Computed values

L10 TaIr; r2SCAN; electronic DOS in a window of about ±0.2 eV centered on the Fermi energy 0.701 states/eV per atom; mean Fermi velocity ⟨v_F⟩ 6.607 10⁵ m/s
Mo₃AlGa₂Sb₃ [Fmm2]; PBEsol; electronic DOS in a window of about ±0.2 eV centered on the Fermi energy 0.163 states/eV per atom
ZrZnNi₄ [F4̄3m], at 2.5 GPa; r2SCAN+rVV10; electronic DOS in a window of about ±0.2 eV centered on the Fermi energy 0.586 states/eV per atom
Ti₆N [P3̄1m], +1.5% (0001) biaxial strain; WC; electronic DOS in a window of about ±0.2 eV centered on the Fermi energy 0.928 states/eV per atom
SrMgAg₂In₂ [P3̄m1], shear strain of +1.5% between the [11̄00] and [0001] directions; PBEsol; electronic DOS in a window of about ±0.2 eV centered on the Fermi energy 0.428 states/eV per atom; strain energy E_s 0.285 meV per atom; stress in shear 0.260 GPa
Fe₃MgSn₂ [P6/mmm]; optPBE-vdW; electronic DOS in a window of about ±0.2 eV centered on the Fermi energy 0.703 states/eV per atom; spin polarization near the Fermi level -36.13 %; max. atomic spin moment m_s 1.946 μB
TaIr₄Al₅ [P4/mmm]; PBEsol; electronic DOS in a window of about ±0.2 eV centered on the Fermi energy 0.242 states/eV per atom; Voigt–Reuss–Hill shear modulus 119.9 GPa; Young's modulus (Voigt–Reuss–Hill average) 304.9 GPa; C11 398.4 GPa; C12 132.8 GPa; C13 159.0 GPa
NaCl-type boron monoarsenide; MS-PBEl; electronic DOS in a window of about ±0.2 eV centered on the Fermi energy 0.376 states/eV per atom; mean Fermi velocity ⟨v_F⟩ 12.78 10⁵ m/s; energy relative to zinc blende 960.4 meV per atom
HfNbCN [P6̄m2]; HSE06; electronic DOS in a window of about ±0.2 eV centered on the Fermi energy 0.132 states/eV per atom
YTiInGa [F-43m], on the lattice of YScInGa; PBEsol+SOC; electronic DOS in a window of about ±0.2 eV centered on the Fermi energy 1.200 states/eV per atom; max. atomic spin moment m_s 0.924 μB; maximum absolute m_orb over all atomic sites 0.050 μB
D019 WIr3 [P63/mmc]; PBEsol (remark: doubtful); electronic DOS in a window of about ±0.2 eV centered on the Fermi energy 0.507 states/eV per atom
NbNi [P4/mmm], on the lattice of NbPt; mBEEF; electronic DOS in a window of about ±0.2 eV centered on the Fermi energy 0.808 states/eV per atom; mean Fermi velocity ⟨v_F⟩ 5.007 10⁵ m/s; spin polarization near the Fermi level -0.85 %; max. atomic spin moment m_s 0.383 μB
Ge₃S₃SeTe₂ [P31m]; rev-vdW-DF2; electronic DOS in a window of about ±0.2 eV centered on the Fermi energy 0.743 states/eV per atom
TaSi [P213]; LAK; electronic DOS in a window of about ±0.2 eV centered on the Fermi energy 0.271 states/eV per atom
1T-palladium diselenide [P3̄m1], shear strain of +0.75% between the [0001] and [11̄00] directions; HSE06; electronic DOS in a window of about ±0.2 eV centered on the Fermi energy 0.293 states/eV per atom; mean Fermi velocity ⟨v_F⟩ 4.922 10⁵ m/s; strain energy E_s 0.027 meV per atom; stress in shear 0.147 GPa
TaMoRu₃Co₃ [P4mm]; rSCAN; electronic DOS in a window of about ±0.2 eV centered on the Fermi energy 0.782 states/eV per atom
CoPt₂ [Immm]; HSE12s; electronic DOS in a window of about ±0.2 eV centered on the Fermi energy 0.396 states/eV per atom; spin polarization near the Fermi level -24.26 %; max. atomic spin moment m_s 2.622 μB
MgSm2Y [P4mm]; HSE06; electronic DOS in a window of about ±0.2 eV centered on the Fermi energy 0.682 states/eV per atom; spin polarization near the Fermi level 9.93 %; Voigt–Reuss–Hill shear modulus 15.24 GPa; Young's modulus (Voigt–Reuss–Hill average) 36.29 GPa; C11 33.30 GPa; C12 10.95 GPa
Hf₃Co₂Cu [P4/mmm]; optB86b-vdW; electronic DOS in a window of about ±0.2 eV centered on the Fermi energy 0.859 states/eV per atom
YScPdPt [Amm2], constrained to the YScPdCu lattice; r2SCAN; electronic DOS in a window of about ±0.2 eV centered on the Fermi energy 0.670 states/eV per atom; mean Fermi velocity ⟨v_F⟩ 4.310 10⁵ m/s; free-carrier plasma energy averaged over all directions 4.335 eV; mean ρ_0 × λ over crystal directions 13.14 10⁻¹⁶ Ω m²
YMnIr₂Al [I4̄m2]; HSEsol (remark: not the ground state); electronic DOS in a window of about ±0.2 eV centered on the Fermi energy 0.392 states/eV per atom; spin polarization near the Fermi level -11.74 %; max. atomic spin moment m_s 4.011 μB
ZrPtNi₄ [F4̄3m], at 2.5 GPa; HSE03; electronic DOS in a window of about ±0.2 eV centered on the Fermi energy 0.624 states/eV per atom
Au₂In₂B [Immm], constrained to the Ir₂In₂B lattice; HSE06; electronic DOS in a window of about ±0.2 eV centered on the Fermi energy 0.280 states/eV per atom
Ti3Mo5 [P-4m2]; HISS; electronic DOS in a window of about ±0.2 eV centered on the Fermi energy 0.874 states/eV per atom